Computed values

1. Pca2_1 HfO2 (001) slab in vacuum (3 cation layers), 1 O²⁻ relocated to the positive face from the negative face for every 52 Å², 1 by 2 surface cell, polar direction parallel to c: PBEsol on r2SCAN+rVV10 geometries (remark: not checked against measurements) energy of the crystal that it was cut from relative to the bulk monoclinic (P21/c) phase 60.0 meV per cation
2. Pca2_1 ZrO2 (001) slab in vacuum (6 cation layers), polar axis c, with 2 × (OH⁻ added on the positive face and H⁺ added on the negative face) per 27 Å² cell, faces named by its polarization as cut: LDA on r2SCAN+rVV10 geometries (remark: not checked against measurements) energy of the crystal that it was cut from relative to the bulk monoclinic (P21/c) phase 40.1 meV per cation